Calculated properties

PET-OMat-S (machine-learned potential) run on In4Al3P6As (R3m) finished: compression modulus = 65 GPa
r²SCAN run on Ni3PtFe2V2 (I4mm, No. 107), lattice fixed to that of Mn2Fe2PtNi3 (remark: doubtful: it relaxed to a cell whose proportions differ from the given one's by over 8%) finished: compression modulus = 154 GPa
GGA-PBEsol run on Li3WO3H3 (R3) finished: compression modulus = 49 GPa
r²SCAN run on Cu4AuY (F-43m, No. 216) finished: compression modulus = 131 GPa
PET-OMat-S (machine-learned potential) run on MgLi2GeTe4 (I-4, No. 82) finished: compression modulus = 24 GPa
LDA run on ZnRuBa2N (P4/mmm, No. 123) finished: compression modulus = 71 GPa
r²SCAN run on Y2IrZn (P4/mmm) finished: compression modulus = 90 GPa
GGA-PBEsol run on vanadium(III) oxyfluoride (VOF) (P41212, No. 92) finished: compression modulus = 166 GPa
SevenNet-l3i5 (machine-learned potential) run on In7P4As3 (R3m, No. 160), R3m configuration, 29% heteroatomic pairs finished: compression modulus = 53 GPa
LDA run on AgAuSn (F-43m) finished: compression modulus = 103 GPa
r²SCAN run on ordered Mg0.25Cd0.5Hg0.25Se (P3m1, No. 156) finished: compression modulus = 51 GPa
optB88-vdW run on Os3Nb (Pm-3m, No. 221) finished: compression modulus = 330 GPa
r²SCAN run on Ca4N2BrI (R-3m) finished: compression modulus = 58 GPa
PET-OMat-S (machine-learned potential) run on ordered Ge2.5Si2.5C (Cm, No. 8) finished: compression modulus = 88 GPa
GGA-PBEsol run on Ni2Co3Mn3 (Immm, No. 71) finished: compression modulus = 201 GPa
r²SCAN+D3(BJ) run on NiSe2 (P-3m1) finished: compression modulus = 63 GPa
LDA run on Sc2SeTe2 (R-3m) finished: compression modulus = 36 GPa
SevenNet-l3i5 (machine-learned potential) run on ordered NbSe0.5S0.5 (Fmm2, No. 42) finished: compression modulus = 142 GPa
GGA-PBEsol run on Li3ClI2 (Imm2, No. 44) finished: compression modulus = 19 GPa
r²SCAN+D3(BJ) run on ordered WS0.5Se1.5 (P3m1, No. 156) finished: compression modulus = 56 GPa
PET-MAD-S 1.6 (machine-learned potential) run on ordered Zr0.25Ti0.75Si0.75Ge0.25 (Pm, No. 6) finished: compression modulus = 132 GPa
r²SCAN run on PbCaBa (P4/nmm, No. 129) finished: compression modulus = 27 GPa
GGA-PBEsol run on PdSr3Ba (I4mm, No. 107) finished: compression modulus = 16 GPa
GGA-PBEsol run on VLaSrO4 (I4mm, No. 107) finished: compression modulus = 156 GPa